Relaxed structures from a DFT study of O on C's site at the C core of the Frank partial of vacancy type in SiC (P63mc)

They can include metastable forms and reference structures, such as a clean host or a free molecule. Learned potentials proposed many of the starting structures, and made any amorphous part.

The defect in the dipole's cell (C359OSi360, charge -1, net moment 1 μB), relaxed in r2SCAN:
720
Lattice="15.9459 -19.0004 0.0069 16.0182 19.0004 0.1043 0 0 12.3107" pbc="T T T"
Si 21.264 -10.881 0.045
Si 19.476 -8.432 0.047
C 14.203 -6.492 0.045
C 10.752 -3.749 0.036
C 21.254 -8.993 0.052
Si 24.8 -8.037 0.066
C 19.484 -6.545 0.066
Si 15.99 -5.932 0.061
Si 21.24 -5.862 0.071
C 16.039 -4.061 0.092
C 21.256 -3.998 0.087
Si 12.59 -3.357 0.078
Si 17.804 -3.436 0.098
C 17.878 -1.565 0.13
C 12.754 -1.531 0.14
Si 16.143 -0.936 0.14
Si 21.358 -0.905 0.129
C 8.986 2.837 0.137
C 19.487 3.422 0.136
Si 21.25 3.981 0.127
Si 16.029 4.055 0.139
C 10.684 5.599 0.117
Si 7.114 5.751 0.07
C 21.275 5.849 0.1
C 16.007 5.928 0.115
Si 12.452 6.371 0.116
Si 17.77 6.57 0.107
C 7.127 7.659 0.066
C 12.467 8.25 0.096
C 17.768 8.464 0.088
Si 10.659 8.682 0.087
Si 15.991 9.078 0.089
C 10.664 10.564 0.068
Si 11.078 -0.896 0.162
C 16.117 0.928 0.169
C 21.256 0.919 0.236
Si 14.385 1.547 0.189
Si 19.532 1.549 0.181
C 14.289 3.405 0.153
Si 10.711 3.737 0.158
C 11.005 0.861 0.323
Si 9.148 0.963 0.456
C 4.485 -0.335 1.348
Si 6.412 0.329 1.27
C 8.087 -3.237 1.425
Si 4.468 -2.276 1.426
Si 0.784 0.324 1.436
C 25.275 0.464 1.429
C 16.778 -16.751 1.479
C 18.615 -14.195 1.526
C 13.234 -14.036 1.509
Si 15.031 -13.49 1.519
C 15.044 -11.57 1.545
C 9.731 -11.098 1.522
Si 13.288 -10.827 1.539
C 7.95 -8.385 1.504
Si 11.52 -8.158 1.54
C 6.191 -5.645 1.481
Si 7.998 -5.203 1.472
C 2.635 -2.895 1.452
Si 27.186 0.528 1.522
C 6.298 2.354 1.495
Si 2.658 2.88 1.478
Si 20.403 -13.509 1.553
C 20.4 -11.58 1.577
Si 18.608 -10.993 1.564
C 18.6 -9.093 1.58
C 13.271 -8.933 1.555
C 23.926 -8.744 1.603
Si 16.833 -8.457 1.575
Si 22.12 -8.302 1.596
C 16.849 -6.568 1.598
C 22.12 -6.435 1.607
C 11.53 -6.275 1.557
Si 18.616 -5.935 1.608
Si 13.35 -5.842 1.587
Si 23.868 -5.706 1.603
C 18.651 -4.063 1.632
C 13.411 -3.989 1.629
C 23.846 -3.889 1.602
Si 15.198 -3.421 1.638
Si 20.403 -3.4 1.632
Si 9.925 -3.135 1.582
Si 25.495 -2.965 1.598
C 29.111 -2.933 1.579
Si 24.227 -1.086 1.562
C 30.893 -0.306 1.555
C 27.368 2.522 1.578
Si 29.184 3.024 1.587
Si 8.03 3.309 1.648
Si 23.877 3.792 1.586
C 8.026 5.228 1.621
C 23.932 5.646 1.598
C 18.639 5.932 1.649
Si 25.753 5.999 1.61
Si 9.772 6.102 1.646
Si 20.416 6.505 1.637
C 9.797 7.985 1.628
Si 7.981 8.379 1.607
C 15.122 8.422 1.631
C 20.418 8.392 1.62
Si 23.995 8.72 1.612
Si 13.329 8.943 1.63
Si 18.656 9.078 1.623
C 13.32 10.842 1.61
C 18.644 10.978 1.607
Si 11.511 11.302 1.605
Si 22.214 11.427 1.604
Si 16.86 11.635 1.606
C 11.497 13.216 1.594
C 16.846 13.558 1.589
Si 13.218 14.091 1.588
Si 18.644 14.183 1.582
Si 14.972 16.757 1.566
C 15.288 -1.558 1.681
O 10.454 -1.505 1.693
C 20.492 -1.543 1.664
Si 13.57 -0.918 1.703
Si 18.737 -0.934 1.673
C 13.56 0.922 1.737
C 18.683 0.928 1.715
Si 16.953 1.561 1.706
C 11.672 3.316 1.702
C 16.891 3.438 1.68
C 22.091 3.358 1.669
Si 13.404 3.987 1.686
Si 18.641 4.054 1.672
C 13.369 5.839 1.658
Si 15.123 6.535 1.651
Si 11.819 1.505 1.79
Si 22.177 1.501 1.806
C 8.38 0.306 2.032
C 7.182 -0.531 2.684
Si 7.195 -2.472 2.922
Si 3.558 0.309 2.918
Si 24.466 1.268 2.928
C 14.04 -16.691 3.018
Si 15.869 -16.099 3.023
Si 8.849 -7.854 3.043
C 8.842 -5.95 3.026
Si 5.319 -4.932 3.013
C 5.358 -2.996 2.973
C 1.71 -0.322 2.966
C 3.573 2.243 3.013
Si 5.382 2.933 3.034
C 15.913 -14.171 3.054
Si 17.712 -13.555 3.068
Si 12.381 -13.3 3.052
C 17.718 -11.634 3.096
C 12.385 -11.384 3.074
Si 15.944 -10.971 3.089
Si 21.264 -10.88 3.125
Si 10.637 -10.574 3.064
C 15.939 -9.074 3.108
C 21.254 -8.992 3.13
C 10.604 -8.68 3.073
Si 14.183 -8.371 3.101
Si 19.476 -8.432 3.125
Si 24.8 -8.037 3.144
C 14.203 -6.492 3.124
C 19.484 -6.545 3.144
C 24.802 -6.167 3.141
Si 15.99 -5.932 3.14
Si 21.24 -5.862 3.149
Si 10.673 -5.6 3.105
Si 26.522 -5.26 3.139
Si 22.995 -3.31 3.14
C 26.494 -3.333 3.135
Si 28.159 -2.328 3.115
C 23.156 -1.418 3.124
C 28.068 -0.27 3.075
Si 29.957 0.354 3.094
C 24.701 3.097 3.109
Si 26.541 3.321 3.124
C 5.374 4.892 3.091
C 26.602 5.249 3.146
Si 7.113 5.755 3.148
Si 23.075 6.325 3.145
C 7.126 7.662 3.145
C 23.077 8.204 3.149
C 10.664 10.565 3.146
C 21.309 10.853 3.141
C 15.975 10.981 3.148
Si 14.175 11.554 3.145
Si 19.541 11.59 3.142
C 14.149 13.494 3.129
C 19.536 13.51 3.122
Si 15.93 14.19 3.124
C 15.904 16.117 3.106
Si 17.728 16.755 3.091
C 16.038 -4.062 3.173
C 21.256 -3.998 3.165
C 10.729 -3.734 3.156
Si 17.803 -3.436 3.176
Si 12.571 -3.348 3.177
C 17.876 -1.565 3.209
C 12.695 -1.516 3.249
Si 16.141 -0.935 3.222
Si 21.358 -0.905 3.207
C 16.116 0.928 3.247
C 9.012 2.942 3.229
C 14.289 3.406 3.228
C 19.487 3.422 3.214
Si 10.729 3.772 3.231
Si 21.25 3.982 3.205
Si 16.029 4.055 3.217
C 10.695 5.622 3.193
C 21.275 5.849 3.177
C 16.007 5.929 3.193
Si 12.458 6.38 3.193
Si 17.77 6.57 3.185
C 12.47 8.256 3.173
C 17.768 8.464 3.165
Si 10.66 8.684 3.165
Si 21.323 8.958 3.154
Si 15.991 9.078 3.166
Si 10.994 -0.884 3.301
C 10.982 0.883 3.305
C 21.256 0.919 3.315
Si 14.383 1.548 3.265
Si 19.532 1.549 3.26
Si 9.146 1.091 3.429
Si 6.296 0.23 4.301
C 4.458 -0.359 4.444
Si 7.969 -5.229 4.549
C 7.998 -3.329 4.496
C 2.627 -2.903 4.528
Si 4.453 -2.302 4.502
Si 0.783 0.324 4.515
C 25.275 0.464 4.507
C 16.777 -16.751 4.558
C 18.615 -14.196 4.605
C 13.233 -14.037 4.586
Si 15.03 -13.49 4.597
Si 20.402 -13.508 4.633
C 15.043 -11.57 4.623
C 9.731 -11.1 4.6
Si 18.608 -10.993 4.642
Si 13.287 -10.827 4.617
C 13.27 -8.933 4.633
C 7.946 -8.387 4.582
Si 11.519 -8.157 4.62
C 11.53 -6.275 4.639
C 6.166 -5.674 4.558
Si 24.228 -1.086 4.639
C 30.892 -0.306 4.634
Si 27.186 0.528 4.599
C 6.341 2.301 4.558
Si 2.657 2.879 4.556
Si 14.971 16.756 4.643
C 20.4 -11.579 4.657
C 18.6 -9.094 4.658
C 23.926 -8.744 4.682
Si 16.833 -8.457 4.653
Si 22.12 -8.302 4.674
C 16.849 -6.568 4.676
C 22.121 -6.435 4.685
Si 18.616 -5.935 4.686
Si 13.349 -5.84 4.666
Si 23.869 -5.706 4.681
C 18.651 -4.063 4.71
C 13.409 -3.99 4.709
C 23.846 -3.889 4.68
Si 15.194 -3.421 4.717
Si 20.403 -3.4 4.71
Si 9.808 -3.032 4.686
Si 25.495 -2.965 4.676
C 29.111 -2.934 4.657
C 20.492 -1.543 4.742
C 27.367 2.522 4.656
Si 29.184 3.024 4.665
Si 8.033 3.333 4.721
C 22.091 3.358 4.747
Si 23.877 3.792 4.664
C 8.019 5.239 4.707
C 23.932 5.645 4.675
C 13.367 5.835 4.735
C 18.639 5.932 4.726
Si 25.753 5.999 4.688
Si 9.773 6.102 4.725
Si 15.123 6.533 4.729
Si 20.416 6.505 4.714
C 9.797 7.985 4.708
Si 7.981 8.378 4.687
C 15.122 8.42 4.709
C 20.418 8.392 4.697
Si 23.994 8.719 4.69
Si 13.329 8.943 4.708
Si 18.656 9.077 4.7
C 13.32 10.842 4.689
C 18.644 10.977 4.684
Si 11.511 11.302 4.683
Si 22.202 11.416 4.682
Si 16.859 11.633 4.683
C 11.497 13.216 4.672
C 16.843 13.555 4.666
Si 13.218 14.091 4.666
Si 18.64 14.175 4.657
C 15.279 -1.557 4.757
C 9.924 -1.189 4.816
Si 13.556 -0.92 4.787
Si 18.736 -0.934 4.751
C 13.544 0.92 4.805
C 18.681 0.929 4.792
Si 11.795 1.484 4.844
Si 16.951 1.562 4.784
C 11.67 3.302 4.768
C 16.89 3.438 4.758
Si 13.403 3.981 4.763
Si 18.64 4.054 4.75
Si 22.177 1.501 4.884
C 8.75 -0.067 5.09
C 7.266 -0.554 5.678
Si 7.174 -2.506 5.982
C 1.708 -0.324 6.046
Si 3.549 0.304 6.007
Si 24.466 1.268 6.005
C 14.039 -16.692 6.096
Si 15.869 -16.099 6.102
C 15.912 -14.171 6.132
Si 17.711 -13.555 6.146
Si 12.38 -13.3 6.129
Si 10.637 -10.575 6.142
Si 8.848 -7.855 6.122
C 8.836 -5.955 6.101
Si 5.312 -4.946 6.09
C 5.343 -3.003 6.053
C 3.58 2.239 6.086
Si 5.4 2.913 6.108
C 17.717 -11.635 6.174
C 12.385 -11.384 6.151
Si 15.944 -10.971 6.167
Si 21.263 -10.879 6.204
C 15.939 -9.075 6.185
C 21.254 -8.992 6.208
C 10.602 -8.682 6.151
Si 14.183 -8.371 6.178
Si 19.476 -8.432 6.203
Si 24.8 -8.038 6.222
C 14.203 -6.492 6.201
C 19.485 -6.545 6.222
C 24.803 -6.168 6.219
Si 15.99 -5.932 6.218
Si 21.241 -5.862 6.226
Si 10.663 -5.58 6.173
Si 26.523 -5.261 6.218
C 16.038 -4.062 6.249
C 21.257 -3.998 6.242
C 10.712 -3.713 6.216
Si 12.554 -3.343 6.248
Si 22.995 -3.31 6.218
C 26.494 -3.334 6.213
Si 28.159 -2.328 6.193
C 23.156 -1.418 6.201
C 28.068 -0.271 6.153
Si 29.957 0.354 6.172
C 24.7 3.097 6.186
Si 26.54 3.32 6.202
C 5.378 4.878 6.165
C 26.602 5.248 6.224
Si 7.11 5.755 6.231
Si 23.074 6.324 6.223
C 7.125 7.661 6.227
C 23.076 8.203 6.228
C 17.768 8.463 6.243
Si 10.66 8.682 6.244
Si 21.321 8.954 6.234
Si 15.991 9.077 6.244
C 10.665 10.563 6.224
C 21.305 10.846 6.223
C 15.975 10.98 6.226
Si 14.175 11.553 6.224
Si 19.539 11.586 6.221
C 14.149 13.493 6.207
C 19.529 13.507 6.202
Si 15.93 14.188 6.202
C 15.903 16.116 6.184
Si 17.726 16.752 6.171
Si 17.803 -3.436 6.253
C 17.873 -1.564 6.285
C 12.685 -1.517 6.32
Si 16.136 -0.935 6.297
Si 21.359 -0.904 6.284
C 16.108 0.929 6.321
Si 14.372 1.547 6.34
Si 19.531 1.549 6.337
C 8.981 2.861 6.282
C 14.285 3.405 6.306
C 19.487 3.422 6.292
Si 10.725 3.734 6.302
Si 21.249 3.982 6.283
Si 16.027 4.054 6.294
C 10.687 5.596 6.268
C 21.274 5.849 6.255
C 16.007 5.928 6.271
Si 12.455 6.371 6.27
Si 17.769 6.569 6.263
C 12.468 8.25 6.25
Si 10.97 -0.879 6.358
C 11.029 0.905 6.422
C 21.255 0.92 6.392
Si 9.206 1.014 6.532
Si 6.346 0.233 7.378
C 4.486 -0.355 7.51
C 16.779 -16.752 7.634
C 6.166 -5.675 7.636
Si 7.97 -5.227 7.621
C 7.998 -3.321 7.566
C 2.628 -2.901 7.608
Si 4.455 -2.303 7.581
Si 0.782 0.324 7.594
C 25.274 0.465 7.585
C 6.343 2.288 7.641
Si 2.66 2.879 7.632
C 18.615 -14.198 7.681
C 13.233 -14.037 7.664
Si 15.03 -13.489 7.674
Si 20.403 -13.515 7.709
C 15.043 -11.569 7.7
C 20.401 -11.585 7.733
C 9.73 -11.101 7.677
Si 18.608 -10.995 7.719
Si 13.287 -10.826 7.694
C 18.601 -9.095 7.735
C 13.269 -8.933 7.709
Si 16.834 -8.458 7.73
C 7.946 -8.389 7.66
Si 11.517 -8.154 7.694
C 11.526 -6.27 7.709
Si 13.346 -5.839 7.74
C 29.111 -2.934 7.735
Si 24.227 -1.086 7.717
C 30.892 -0.306 7.712
Si 27.185 0.528 7.677
C 27.367 2.522 7.734
Si 29.184 3.024 7.743
Si 23.877 3.792 7.742
C 11.498 13.216 7.75
C 16.843 13.555 7.744
Si 13.218 14.091 7.744
Si 18.639 14.175 7.737
Si 14.972 16.756 7.722
C 23.928 -8.747 7.76
Si 22.122 -8.303 7.752
C 16.851 -6.569 7.752
C 22.121 -6.436 7.763
Si 18.617 -5.936 7.762
Si 23.869 -5.706 7.758
C 18.653 -4.064 7.786
C 13.405 -3.989 7.78
C 23.846 -3.889 7.757
Si 15.191 -3.421 7.791
Si 20.404 -3.4 7.787
Si 9.815 -3.021 7.759
Si 25.495 -2.965 7.753
C 15.277 -1.557 7.832
C 20.493 -1.543 7.818
Si 18.737 -0.933 7.825
Si 8.032 3.302 7.796
C 16.888 3.438 7.835
C 22.09 3.358 7.824
Si 13.401 3.983 7.842
Si 18.639 4.053 7.828
C 8.026 5.215 7.779
C 23.932 5.645 7.754
C 13.367 5.835 7.813
C 18.638 5.931 7.804
Si 25.752 5.998 7.765
Si 9.775 6.089 7.802
Si 15.122 6.533 7.807
Si 20.416 6.504 7.793
C 9.798 7.976 7.785
Si 7.983 8.375 7.766
C 15.122 8.42 7.787
C 20.417 8.39 7.776
Si 23.993 8.719 7.768
Si 13.328 8.939 7.786
Si 18.656 9.076 7.779
C 13.32 10.84 7.766
C 18.643 10.976 7.763
Si 11.511 11.301 7.761
Si 22.203 11.414 7.76
Si 16.859 11.633 7.762
C 9.946 -1.188 7.942
Si 13.549 -0.92 7.857
C 13.555 0.919 7.892
C 18.679 0.929 7.868
Si 11.814 1.493 7.946
Si 16.947 1.562 7.859
C 11.669 3.308 7.856
Si 22.177 1.501 7.961
C 8.761 -0.075 8.19
C 7.28 -0.562 8.759
C 5.348 -3.002 9.131
Si 7.18 -2.507 9.059
C 1.716 -0.323 9.121
Si 3.561 0.308 9.083
Si 24.465 1.268 9.084
C 14.039 -16.691 9.172
Si 15.869 -16.098 9.178
C 15.912 -14.171 9.208
Si 17.71 -13.555 9.223
Si 12.38 -13.3 9.207
C 12.385 -11.384 9.229
Si 15.944 -10.971 9.244
Si 10.637 -10.575 9.218
C 10.602 -8.682 9.226
Si 8.849 -7.854 9.198
C 8.837 -5.953 9.177
Si 10.666 -5.582 9.245
Si 5.314 -4.945 9.167
C 28.067 -0.271 9.231
Si 29.956 0.354 9.25
C 3.582 2.24 9.163
Si 5.399 2.911 9.192
C 5.379 4.875 9.24
C 17.717 -11.635 9.251
Si 21.265 -10.882 9.279
C 15.94 -9.075 9.262
C 21.255 -8.994 9.285
Si 14.184 -8.372 9.253
Si 19.477 -8.433 9.28
Si 24.801 -8.038 9.299
C 14.205 -6.494 9.274
C 19.485 -6.546 9.299
C 24.803 -6.168 9.297
Si 15.991 -5.933 9.292
Si 21.241 -5.862 9.304
Si 26.523 -5.261 9.295
C 16.041 -4.063 9.321
C 21.256 -3.998 9.32
C 10.718 -3.717 9.291
Si 17.805 -3.436 9.328
Si 12.56 -3.346 9.321
Si 22.995 -3.31 9.296
C 26.494 -3.334 9.29
Si 28.159 -2.328 9.271
C 23.156 -1.418 9.279
C 24.7 3.097 9.264
Si 26.54 3.32 9.28
C 26.602 5.248 9.302
Si 7.116 5.743 9.306
C 21.274 5.849 9.333
C 16.006 5.928 9.349
Si 23.074 6.324 9.301
Si 12.454 6.369 9.349
Si 17.769 6.569 9.341
C 7.127 7.653 9.302
C 12.468 8.249 9.329
C 23.076 8.203 9.306
C 17.768 8.463 9.322
Si 10.659 8.679 9.321
Si 21.322 8.954 9.312
Si 15.991 9.077 9.323
C 10.665 10.561 9.301
C 21.306 10.847 9.302
C 15.975 10.98 9.305
Si 14.175 11.553 9.301
Si 19.54 11.587 9.299
C 14.15 13.494 9.286
C 19.531 13.508 9.28
Si 15.931 14.189 9.281
C 15.906 16.117 9.263
Si 17.729 16.753 9.251
C 17.88 -1.565 9.359
C 12.697 -1.52 9.4
Si 16.145 -0.935 9.367
Si 21.358 -0.904 9.361
C 16.112 0.929 9.401
Si 14.377 1.548 9.421
Si 19.53 1.549 9.413
C 8.98 2.853 9.363
C 14.284 3.406 9.386
C 19.487 3.422 9.369
Si 10.723 3.731 9.389
Si 21.249 3.981 9.361
Si 16.026 4.054 9.373
C 10.687 5.593 9.351
Si 10.984 -0.885 9.455
C 11.034 0.899 9.521
C 21.254 0.919 9.469
Si 9.212 1.01 9.633
Si 6.341 0.236 10.469
C 8.006 -3.32 10.646
C 4.487 -0.352 10.587
C 16.778 -16.751 10.71
C 13.233 -14.036 10.742
C 7.947 -8.385 10.738
C 6.169 -5.671 10.714
Si 7.973 -5.225 10.697
C 2.634 -2.899 10.688
Si 4.464 -2.298 10.663
Si 0.784 0.325 10.671
C 25.274 0.464 10.662
C 6.339 2.292 10.727
Si 2.657 2.88 10.709
C 18.614 -14.195 10.757
Si 15.03 -13.49 10.752
Si 20.402 -13.509 10.783
C 15.044 -11.57 10.778
C 20.4 -11.581 10.807
C 9.731 -11.099 10.755
Si 18.608 -10.994 10.796
Si 13.288 -10.827 10.771
C 18.6 -9.094 10.813
C 13.271 -8.934 10.786
C 23.927 -8.747 10.836
Si 16.834 -8.457 10.808
Si 22.121 -8.303 10.829
Si 11.52 -8.16 10.768
C 16.849 -6.568 10.83
C 22.121 -6.436 10.84
C 11.533 -6.28 10.778
Si 18.616 -5.935 10.84
Si 13.353 -5.845 10.813
Si 23.869 -5.706 10.836
C 13.418 -3.996 10.848
C 23.846 -3.889 10.835
Si 9.823 -3.036 10.831
Si 25.495 -2.965 10.831
C 29.112 -2.934 10.813
Si 24.227 -1.086 10.794
C 30.893 -0.305 10.787
Si 27.186 0.528 10.755
C 27.367 2.522 10.811
Si 29.184 3.024 10.82
Si 23.877 3.792 10.819
C 23.932 5.645 10.831
Si 25.753 5.999 10.843
Si 7.982 8.375 10.841
Si 23.994 8.72 10.846
C 13.32 10.84 10.843
C 18.644 10.978 10.842
Si 11.511 11.301 10.838
Si 22.204 11.418 10.837
Si 16.86 11.634 10.84
C 11.498 13.216 10.827
C 16.846 13.557 10.823
Si 13.218 14.091 10.822
Si 18.643 14.178 10.816
Si 14.972 16.757 10.8
C 18.651 -4.063 10.864
Si 15.201 -3.423 10.863
Si 20.403 -3.4 10.865
C 15.301 -1.559 10.902
C 20.492 -1.543 10.896
Si 13.586 -0.92 10.917
Si 18.736 -0.934 10.904
C 18.682 0.928 10.946
Si 16.952 1.561 10.938
Si 8.035 3.296 10.886
C 11.665 3.299 10.946
C 16.89 3.438 10.913
C 22.091 3.358 10.902
Si 13.399 3.98 10.924
Si 18.64 4.053 10.905
C 8.027 5.213 10.858
C 13.365 5.832 10.892
C 18.639 5.932 10.882
Si 9.773 6.092 10.881
Si 15.121 6.532 10.885
Si 20.416 6.505 10.871
C 9.797 7.978 10.862
C 15.121 8.42 10.865
C 20.418 8.392 10.855
Si 13.328 8.94 10.863
Si 18.656 9.077 10.857
C 13.556 0.919 10.975
Si 11.805 1.483 11.045
Si 22.177 1.5 11.038
C 9.952 -1.206 11.062
C 8.763 -0.089 11.28
C 7.287 -0.564 11.828
Si 7.197 -2.477 12.137
Si 5.322 -4.931 12.245
C 5.365 -2.992 12.213
C 1.712 -0.32 12.195
Si 3.562 0.312 12.166
Si 24.466 1.268 12.161
C 3.574 2.246 12.237
C 14.04 -16.691 12.25
Si 15.869 -16.099 12.256
C 15.913 -14.171 12.286
Si 17.711 -13.555 12.3
Si 12.381 -13.3 12.285
C 17.718 -11.634 12.328
C 12.385 -11.384 12.306
Si 15.944 -10.971 12.322
Si 10.637 -10.574 12.296
C 15.939 -9.074 12.34
C 10.604 -8.679 12.304
Si 14.183 -8.371 12.332
Si 8.85 -7.851 12.277
C 8.845 -5.946 12.256
Si 10.682 -5.607 12.313
Si 28.159 -2.328 12.348
C 28.068 -0.27 12.308
Si 29.958 0.354 12.327
Si 5.382 2.933 12.272
C 24.701 3.097 12.342
C 5.375 4.891 12.312
C 15.906 16.118 12.34
Si 17.73 16.757 12.328
C 24.802 -6.168 12.374
Si 26.522 -5.26 12.372
Si 22.995 -3.31 12.373
C 26.493 -3.333 12.368
C 23.156 -1.418 12.357
Si 26.541 3.321 12.357
C 26.602 5.249 12.379
Si 23.075 6.325 12.378
C 23.077 8.205 12.384
Si 21.323 8.958 12.391
C 21.309 10.854 12.382
C 15.975 10.981 12.382
Si 14.175 11.554 12.378
Si 19.542 11.592 12.377
C 14.15 13.494 12.363
C 19.538 13.513 12.359
Si 15.931 14.191 12.358
